First-principles data

ZrTa5C6 (P-3m1, No. 164)
functional: PET-OMat-S (machine-learned potential)
G_H: 183.3 GPa
VRH Young's modulus: 454.7 GPa
C11: 526.8 GPa
C12: 162.2 GPa
C13: 191.0 GPa
C33: 487.2 GPa

Hf3P2S3 (P-62m, No. 189)
functional: MACE-MPA-0 (machine-learned potential)
G_H: 26.38 GPa
VRH Young's modulus: 72.84 GPa
C11: 205.8 GPa
C12: 92.72 GPa
C13: 37.16 GPa
C33: 181.6 GPa

Ba2ZrSnO6 (P4/mmm, No. 123)
functional: GGA-PBE
G_H: 89.81 GPa
VRH Young's modulus: 222.8 GPa
C11: 263.9 GPa
C12: 87.82 GPa
C13: 79.65 GPa

ordered Mg0.5Hg0.5S (P-4m2, No. 115)
functional: PET-OMat-S (machine-learned potential)
G_H: 17.53 GPa
VRH Young's modulus: 47.31 GPa
C11: 82.51 GPa
C12: 31.09 GPa
C13: 45.54 GPa
C33: 61.71 GPa

PdCo5 (P-6m2, No. 187)
functional: SevenNet-l3i5 (machine-learned potential)
G_H: 69.95 GPa
VRH Young's modulus: 188.8 GPa
C11: 306.1 GPa
C12: 181.2 GPa
C13: 136.2 GPa
C33: 362.3 GPa

ZrC (Fm-3m), on the lattice of TiC
functional: SevenNet-l3i5 (machine-learned potential)
G_H: 260.2 GPa
VRH Young's modulus: 679.4 GPa
C11: 1258 GPa
C12: 244.6 GPa
C44: 160.8 GPa
Hill-averaged Poisson ratio: 0.306
experimental value: unstrained ZrC (B1, Fm-3m): shear modulus = 178 GPa (300 K), Young's modulus = 400 GPa; unstrained ZrC (cubic, Fm-3m): Poisson's ratio = 0.196 (polycrystal, 293 K)

CdZn2SeTe2 (Cm, No. 8)
functional: MACE-MPA-0 (machine-learned potential)
G_H: 18.46 GPa
VRH Young's modulus: 48.56 GPa
Hill-averaged Poisson ratio: 0.315
polycrystalline longitudinal elastic wave velocity v_l: 3.569 km/s
aggregate shear-wave velocity V_S: 1.853 km/s
θ_D^el: 199.3 K

Li2Ca (Fd-3m, No. 227)
functional: MACE-MPA-0 (machine-learned potential)
G_H: 6.76 GPa
VRH Young's modulus: 17.15 GPa
C11: 18.69 GPa
C12: 9.11 GPa
C44: 8.52 GPa
Hill-averaged Poisson ratio: 0.268

BaMg2Bi2 (P-3m1, No. 164)
functional: SevenNet-l3i5 (machine-learned potential)
G_H: 10.34 GPa
VRH Young's modulus: 27.99 GPa
C11: 44.61 GPa
C12: 25.68 GPa
C13: 25.28 GPa
C33: 44.57 GPa

hexagonal WO3 (P6/mmm, No. 191)
functional: GGA-PBE
G_H: 113.4 GPa
VRH Young's modulus: 281.5 GPa
C11: 378.5 GPa
C12: 86.65 GPa
C13: 31.88 GPa

In2Al2P3As (Pm, No. 6)
functional: r²SCAN+rVV10
G_H: 39.60 GPa
VRH Young's modulus: 101.5 GPa
Hill-averaged Poisson ratio: 0.281
H_V (empirical estimate): 5.980 GPa
polycrystalline longitudinal elastic wave velocity v_l: 5.702 km/s

Al2NP (P3m1, No. 156)
functional: GGA-PBEsol
remark: doubtful
G_H: 54.49 GPa
VRH Young's modulus: 141.5 GPa
C12: 83.82 GPa

Cu2In2S3Se (C2, No. 5)
functional: PET-MAD-S 1.6+D3(BJ) (machine-learned potential)
G_H: 22.72 GPa
VRH Young's modulus: 61.47 GPa
Hill-averaged Poisson ratio: 0.353
polycrystalline longitudinal elastic wave velocity v_l: 4.425 km/s
aggregate shear-wave velocity V_S: 2.109 km/s
θ_D^el: 253.6 K

Ta3Nb4N7 (I4/mmm), I4/mmm order with 57% unlike pairs
functional: PET-OMat-S (machine-learned potential)
G_H: 105.7 GPa
VRH Young's modulus: 283.6 GPa
C11: 471.7 GPa
C12: 338.0 GPa
C13: 151.6 GPa
C33: 494.6 GPa

KCd4La (F-43m, No. 216)
functional: PET-MAD-S 1.6 (machine-learned potential)
G_H: 21.38 GPa
VRH Young's modulus: 54.46 GPa
C11: 70.48 GPa
C12: 24.92 GPa
C44: 20.49 GPa

SrZrO2Se (P4/mmm, No. 123)
functional: GGA-PBEsol
G_H: 61.89 GPa
VRH Young's modulus: 156.1 GPa
C11: 285.9 GPa
C12: 98.53 GPa
C13: 27.21 GPa

VNbCN (P-6m2, No. 187)
functional: PET-MAD-S 1.6 (machine-learned potential)
G_H: 77.92 GPa
VRH Young's modulus: 210.5 GPa
Hill-averaged Poisson ratio: 0.351
polycrystalline longitudinal elastic wave velocity v_l: 7.503 km/s
aggregate shear-wave velocity V_S: 3.598 km/s
θ_D^el: 530.3 K

CGeSi14 (P-4m2, No. 115)
functional: PET-OMat-S (machine-learned potential)
G_H: 61.57 GPa
VRH Young's modulus: 150.7 GPa
C11: 181.7 GPa
C12: 30.89 GPa
C13: 60.00 GPa
C33: 154.1 GPa

Cd5SSe2Te2 (R3m, No. 160)
functional: PET-OMAD-S (machine-learned potential)
G_H: 14.89 GPa
VRH Young's modulus: 40.39 GPa
C11: 70.63 GPa
C12: 36.35 GPa
C13: 32.42 GPa
C33: 77.84 GPa

Mn3Fe3Ni4 (P4/mmm, No. 123)
functional: PET-OMat-S (machine-learned potential)
G_H: 84.07 GPa
VRH Young's modulus: 200.4 GPa
C11: 245.8 GPa
C12: -28.99 GPa
C13: 89.96 GPa
C33: 206.3 GPa

InAlN2 (P3m1)
functional: PET-OMat-S (machine-learned potential)
G_H: 73.46 GPa
VRH Young's modulus: 189.0 GPa
C11: 247.5 GPa
C12: 95.26 GPa
C13: 88.08 GPa
C33: 293.6 GPa

Mg4HfSiO8 (F-43m, No. 216)
functional: r²SCAN
G_H: 75.71 GPa
VRH Young's modulus: 196.7 GPa
C11: 245.6 GPa
C12: 121.8 GPa
C44: 86.65 GPa

ordered PbGe2.5Si2.5 (P3m1, No. 156)
functional: MACE-MPA-0 (machine-learned potential)
G_H: 26.03 GPa
VRH Young's modulus: 68.46 GPa
C11: 96.97 GPa
C12: 40.15 GPa
C13: 41.76 GPa
C33: 116.7 GPa

In3BP4 (P-43m, No. 215)
functional: GGA-PBEsol
G_H: 40.99 GPa
VRH Young's modulus: 105.4 GPa
C11: 119.1 GPa
C12: 63.78 GPa
C44: 53.34 GPa